Calculated properties

HISS gives interstitial H in amorphous InGaZnO4 of low density (5.24 g/cm³) (168-atom sample no. 3, Fermi level at the conduction band minimum, against ½H2) (remark: a learned potential made the glass; the activation energy is too high, to judge by measurements) an E_form,min + E_mig (long-range), charge +1 of 0.49 eV.